- wurtzite aluminum nitride, Ag on the Al site: r2SCAN with HSE06 band edges (remark: a further charge may be stable) most positive stable charge state 1 e, lowest stable charge state -2 e
- the reaction TiNCl* → TiN* + Cl* on N/Ti-terminated TiN(100): r2SCAN+rVV10//rev-vdW-DF2 (remark: the same calculation in rev-vdW-DF2 missed its lab check) forward activation barrier from the adsorbed reactant 1.37 eV
- bare Cu(111), Hf(NO3)4 adsorbed on a full inhibitor layer of aniline (bound by aniline → C6H6N* + ½ H2; 5.4 per nm²), less one molecule per cell,, 1.48 nm² cell, gas at 10 Pa: transition-state theory on rev-vdW-DF2//r2SCAN+rVV10 (remark: not checked against measurements; with estimated vibrations) log10(θ) at adsorption-desorption equilibrium for the intact molecule, 250 °C, reactions ignored -10.4
- gaseous TeBr(NH2)⁺, doublet, cation of: amidobromotellurium: ωB97X-D3(BJ) energy of zero-point vibrations 0.695 eV, lowest harmonic vibrational frequency 151 cm⁻¹, highest harmonic frequency 3681 cm⁻¹
- amorphous Al2O3 surface bearing 7.2 OH groups per nm², reaction [C2H3O2]* + MoO2Cl2 → Cl* + [C2H3O2]MoO2Cl* at a full inhibitor layer of acetic acid (bound by AcOH + OH* → C2H3O2* + H2O; 5.4 per nm²), less one molecule per cell,, surface cell area 1.11 nm², p = 10 Pa: transition-state theory on ωB97M-V//r2SCAN+rVV10 (remark: not checked against measurements; one patch of a glass that a learned potential made; the product can fall back, so it assumes a further step that takes 1 s; the reference layer relaxed to a lower form; the slab has a lower form; with estimated vibrations) log10(net TOF / s⁻¹) at 250 °C, without competing reactions -11.2, log10(net TOF / s⁻¹) at 400 °C, without competing reactions -11.8, log10(net TOF / s⁻¹) at 550 °C, without competing reactions -12.2
- NbSi2 (P6222), 0.2 at.% excess Si: r2SCAN + dilute-defect thermodynamics (remark: this method missed its lab check on diffusion in compounds; a lower path may exist) c-axis effective activation energy for diffusion mediated by Nb vacancies at 300 °C, E_f + Em 4.95 eV, Q_eff ∥ c (300 °C, Si antisite-vacancy pair, formation + migration) 3.98 eV, total effective activation energy along c for diffusion by vacancy pairs (divacancies) at 300 °C, formation plus migration 6.03 eV
- amorphous In-Zn oxide (In:Zn = 1:3), O atom (bonded to 1 In and 3 Zn; 2.71 Å from the defect) at an O vacancy (charge +2; the missing O was bonded to 3 In and 1 Zn; nearest metals In at 2.0 Å, In at 2.2 Å, In at 2.6 Å, Zn at 2.8 Å and Zn at 2.9 Å): r²SCAN (remark: such values missed their lab check; a learned potential made the glass; includes a lasting rearrangement of the glass) C_Q(¹⁷O) -2.72 MHz, ηQ 0.66
- adsorbed CH3Cl on Si-terminated CoSi2(111): detailed balance with unit sticking on rev-vdW-DF2 (remark: this method missed its lab check on binding energies) log10 of the desorption rate constant in s⁻¹ at 200 °C 11.7, log10 of the desorption rate constant in s⁻¹ at 300 °C 12.0, log10 of the desorption rate constant in s⁻¹ at 400 °C 12.2